Calculated properties

We ran HSE06 + spin-orbit coupling on conduction-band electrons in AsSSe [P21] and found that its Seebeck coefficient at 300 K (doping 1e+18 per cm³) is -574 μV/K, its Seebeck coefficient at 300 K (doping 1e+19 per cm³) is -377 μV/K, its Seebeck coefficient at 300 K (doping 1e+20 per cm³) is -192 μV/K and its Seebeck coefficient at 300 K (doping 1e+21 per cm³) is -57 μV/K. When holes in the valence band of BiCaLaO6Sr [Pc] is calculated with r²SCAN + spin-orbit coupling (remark: The holes are so heavy that they may hop rather than move in bands, which the calculation assumes), the Seebeck coefficient at 300 K (doping 1e+18 per cm³) is 748 μV/K, the Seebeck coefficient at 300 K (doping 1e+19 per cm³) is 550 μV/K, the Seebeck coefficient at 300 K (doping 1e+20 per cm³) is 354 μV/K and the Seebeck coefficient at 300 K (doping 1e+21 per cm³) is 169 μV/K. We ran r²SCAN + spin-orbit coupling on holes in the valence band of ClGa4La3 [I4/mcm] (remark: The undoped crystal's own electrons and holes change the coefficient by 10 μV/K or more up to 10²¹ per cm³ at 300 K, up to 10²¹ at 600 K and up to 10²¹ at 900 K, and the second set's often at heavier doping and lower temperature too. Those values, of which some even have their sign reversed, hang on the overlap, and on giving electrons and holes the same relaxation time. r2SCAN can close a real gap. HSE06 gives these bands no gap) and found that its Seebeck coefficient at 300 K (doping 1e+18 per cm³) is -4 μV/K, its Seebeck coefficient at 300 K (doping 1e+19 per cm³) is -4 μV/K, its Seebeck coefficient at 300 K (doping 1e+20 per cm³) is -4 μV/K and its Seebeck coefficient at 300 K (doping 1e+21 per cm³) is -3 μV/K. When holes in C6H3Li2N3O7 [P21] is calculated with r²SCAN + spin-orbit coupling (remark: The holes are so heavy that they may hop rather than move in bands, which the calculation assumes), the Seebeck coefficient at 300 K (doping 1e+18 per cm³) is 747 μV/K, the Seebeck coefficient at 300 K (doping 1e+19 per cm³) is 549 μV/K, the Seebeck coefficient at 300 K (doping 1e+20 per cm³) is 350 μV/K and the Seebeck coefficient at 300 K (doping 1e+21 per cm³) is 150 μV/K. When holes in the valence band of ordered GeTe0.5S0.5 [P21/m] is calculated with r²SCAN + spin-orbit coupling (remark: The undoped crystal's own electrons and holes change the coefficient by 10 μV/K or more up to 10¹⁸ per cm³ at 600 K and up to 10¹⁹ at 900 K, and the second set's often at heavier doping and lower temperature too. Those values hang on the gap, and on giving electrons and holes the same relaxation time. r2SCAN usually makes a gap too narrow. HSE06 gives these bands a gap of 0.83 eV), the Seebeck coefficient at 300 K (doping 1e+18 per cm³) is 386 μV/K, the Seebeck coefficient at 300 K (doping 1e+19 per cm³) is 213 μV/K, the Seebeck coefficient at 300 K (doping 1e+20 per cm³) is 145 μV/K and the Seebeck coefficient at 300 K (doping 1e+21 per cm³) is 56 μV/K. When conduction-band electrons in CdC2H3PO3·H2O [Pmn21] is calculated with r²SCAN + spin-orbit coupling, the Seebeck coefficient at 300 K (doping 1e+18 per cm³) is -661 μV/K, the Seebeck coefficient at 300 K (doping 1e+19 per cm³) is -463 μV/K, the Seebeck coefficient at 300 K (doping 1e+20 per cm³) is -269 μV/K and the Seebeck coefficient at 300 K (doping 1e+21 per cm³) is -88 μV/K. We ran HSE06 + spin-orbit coupling on conduction-band electrons in ordered MgSn0.5Ge0.5N2 [Pmn21] and found that its Seebeck coefficient at 300 K (doping 1e+18 per cm³) is -298 μV/K, its Seebeck coefficient at 300 K (doping 1e+19 per cm³) is -124 μV/K and its Seebeck coefficient at 300 K (doping 1e+20 per cm³) is -33 μV/K. When holes in the valence band of AgBaFS [P4/nmm] is calculated with HSE06 + spin-orbit coupling, the Seebeck coefficient at 300 K (doping 1e+18 per cm³) is 628 μV/K, the Seebeck coefficient at 300 K (doping 1e+19 per cm³) is 430 μV/K, the Seebeck coefficient at 300 K (doping 1e+20 per cm³) is 234 μV/K and the Seebeck coefficient at 300 K (doping 1e+21 per cm³) is 57 μV/K. When conduction-band electrons in triclinic Na4P4O12·4H2O is calculated with r²SCAN + spin-orbit coupling, the Seebeck coefficient at 300 K (doping 1e+18 per cm³) is -415 μV/K, the Seebeck coefficient at 300 K (doping 1e+19 per cm³) is -223 μV/K and the Seebeck coefficient at 300 K (doping 1e+20 per cm³) is -74 μV/K. When holes in the valence band of AsCuIn2Te2 [I-4m2] is calculated with HSE06 + spin-orbit coupling, the Seebeck coefficient at 300 K (doping 1e+18 per cm³) is 401 μV/K, the Seebeck coefficient at 300 K (doping 1e+19 per cm³) is 221 μV/K, the Seebeck coefficient at 300 K (doping 1e+20 per cm³) is 89 μV/K and the Seebeck coefficient at 300 K (doping 1e+21 per cm³) is 29 μV/K. We ran r²SCAN + spin-orbit coupling on conduction-band electrons in As2BaMgSr [Cmc21] and found that its Seebeck coefficient at 300 K (doping 1e+18 per cm³) is -397 μV/K, its Seebeck coefficient at 300 K (doping 1e+19 per cm³) is -208 μV/K, its Seebeck coefficient at 300 K (doping 1e+20 per cm³) is -68 μV/K and its Seebeck coefficient at 300 K (doping 1e+21 per cm³) is -35 μV/K. When conduction-band electrons in lanthanum indate (LaInO3) [Imma] is calculated with r²SCAN + spin-orbit coupling, the Seebeck coefficient at 300 K (doping 1e+18 per cm³) is -394 μV/K, the Seebeck coefficient at 300 K (doping 1e+19 per cm³) is -204 μV/K and the Seebeck coefficient at 300 K (doping 1e+20 per cm³) is -64 μV/K. When holes in the valence band of double perovskite barium dysprosium niobate is calculated with r²SCAN + spin-orbit coupling, the Seebeck coefficient at 300 K (doping 1e+18 per cm³) is 751 μV/K, the Seebeck coefficient at 300 K (doping 1e+19 per cm³) is 553 μV/K, the Seebeck coefficient at 300 K (doping 1e+20 per cm³) is 356 μV/K and the Seebeck coefficient at 300 K (doping 1e+21 per cm³) is 168 μV/K. When holes in the valence band of AsLiMo2O9 [Pmmn] is calculated with r²SCAN + spin-orbit coupling, the Seebeck coefficient at 300 K (doping 1e+18 per cm³) is 708 μV/K, the Seebeck coefficient at 300 K (doping 1e+19 per cm³) is 509 μV/K, the Seebeck coefficient at 300 K (doping 1e+20 per cm³) is 310 μV/K and the Seebeck coefficient at 300 K (doping 1e+21 per cm³) is 114 μV/K. When holes in the valence band of germanium monoxide (GeO) [Pca21] is calculated with HSE06 + spin-orbit coupling, the Seebeck coefficient at 300 K (doping 1e+18 per cm³) is 501 μV/K, the Seebeck coefficient at 300 K (doping 1e+19 per cm³) is 305 μV/K, the Seebeck coefficient at 300 K (doping 1e+20 per cm³) is 124 μV/K and the Seebeck coefficient at 300 K (doping 1e+21 per cm³) is 28 μV/K. We ran r²SCAN + spin-orbit coupling on electrons in Ca2TiSiO6 [Fm-3m] and found that its Seebeck coefficient at 300 K (doping 1e+18 per cm³) is -665 μV/K, its Seebeck coefficient at 300 K (doping 1e+19 per cm³) is -468 μV/K, its Seebeck coefficient at 300 K (doping 1e+20 per cm³) is -276 μV/K and its Seebeck coefficient at 300 K (doping 1e+21 per cm³) is -117 μV/K.